1. (001) CaPd₄P₂ surface [#136], 7.4 Å film: r2SCAN γ_surf 1.4 J/m2
2. Ba2PtNi [R3m], (11-20) surface, 6.5 Å film: r2SCAN (remark: doubtful: it includes the strain energy of another functional's geometry) γ_surf 0.6 J/m2
3. (110) MgScGa surface [#216], 6.8 Å film: LDA (remark: doubtful: it includes the strain energy of another functional's geometry) γ_surf 1.2 J/m2
4. (001) Co₂Ge surface [#129], 17.5 Å film: SevenNet-l3i5 (machine-learned potential) γ_surf 1.2 J/m2
5. (001) cryolite-type Na₃ScF₆ surface, 4.1 Å film: LDA (remark: doubtful: it includes the strain energy of another functional's geometry) γ_surf 0.6 J/m2
6. (101) Hf₃Si₂ surface [#127], 9.6 Å film: HSE06 (remark: doubtful: it includes the strain energy of another functional's geometry) γ_surf 2.5 J/m2
7. NbVC [C2/m], (010) surface, 7.5 Å film: r2SCAN+D3(BJ)-ATM (remark: doubtful: it includes the strain energy of another functional's geometry) γ_surf 3.3 J/m2
8. (110) MgHgTe₂ surface [#122], 11.4 Å film: LDA (remark: doubtful: it includes the strain energy of another functional's geometry) γ_surf 0.3 J/m2
9. (110) L21 ZrCu₂In surface, 6.7 Å film: MACE-MPA-0 (machine-learned potential) γ_surf 1.3 J/m2
10. RbLiWO4 [I-4], (100) surface, 5.8 Å film: PBEsol γ_surf 0.2 J/m2
11. (001) Ta₅NbW₆ surface [#71], 20.4 Å film: MS-PBEl (remark: doubtful: it includes the strain energy of another functional's geometry) γ_surf 3.1 J/m2
12. MgZrN2 [I41/amd], (101) surface, 4.0 Å film: PBEsol γ_surf 1.5 J/m2
13. Ti3AuAl2 [Cmmm], (010) surface, 17.6 Å film: PBEsol γ_surf 2.0 J/m2
14. (010) orthorhombic IrSi surface, 8.1 Å film: vdW-DF3-opt1 (remark: doubtful: it includes the strain energy of another functional's geometry) γ_surf 2.2 J/m2
15. (112̄0) HgZn₂Te₃ surface [#156], 8.8 Å film: PBEsol γ_surf 0.2 J/m2
16. (101̄0) FeCo₃ surface [#164], 4.2 Å film: MEAM (force field) γ_surf 2.0 J/m2
17. (110) Y₄RuPt₃ surface [#123], 9.7 Å film: r2SCAN+SOC (remark: doubtful: it includes the strain energy of another functional's geometry) γ_surf 1.3 J/m2
18. (001) simple cubic Po surface, 9.9 Å film: r2SCAN γ_surf 0.2 J/m2
19. (101̄0) Ca₃IrIn₃Ge₂ surface [#189], 19.0 Å film: optB88-vdW (remark: doubtful: it includes the strain energy of another functional's geometry) γ_surf 1.0 J/m2
20. (100) TlFeSe₂ surface [#12], 10.3 Å film: PBEsol (remark: not the ground state; doubtful) γ_surf 0.2 J/m2
21. (100) MgNi₂P₂ surface [#139], 11.5 Å film: r2SCAN γ_surf 1.2 J/m2
22. (101̄0) CoAuCu₄Sn₆ surface [#164], 3.5 Å film: HISS (remark: doubtful: it includes the strain energy of another functional's geometry) γ_surf 0.6 J/m2
23. (101̄0) KRhSe₂ surface [#164], 9.9 Å film: optB88-vdW (remark: doubtful: it includes the strain energy of another functional's geometry) γ_surf 0.7 J/m2
24. (100) Pd₈SnAs₂ surface [#2], 4.5 Å film: r2SCAN+D3(BJ)-ATM γ_surf 1.4 J/m2
25. (110) Zr₄CoGa surface [#124], 9.2 Å film: PET-OMat-S (machine-learned potential) γ_surf 1.5 J/m2
26. TiRuRhZn [F-43m], (110) surface, 6.4 Å film: PET-OMat-S (machine-learned potential) γ_surf 1.9 J/m2
27. (101̄1) Ti₂Pd₂Sn surface [#166], 7.4 Å film: r2SCAN γ_surf 1.7 J/m2
28. (010) Au₂Al surface [#36], 17.7 Å film: r2SCAN γ_surf 1.2 J/m2
29. (100) TaNiSi surface [#62], 12.3 Å film: PBEsol γ_surf 3.2 J/m2
30. (110) ZrAu₂Al surface [#225], 9.3 Å film: EAM (force field) γ_surf 1.0 J/m2
31. (112̄0) Sn₂Ge₃C surface [#156], 5.9 Å film: r2SCAN γ_surf 0.6 J/m2
32. (0001) MgNiO₃ surface [#148], 18.0 Å film: HSE06 γ_surf 0.9 J/m2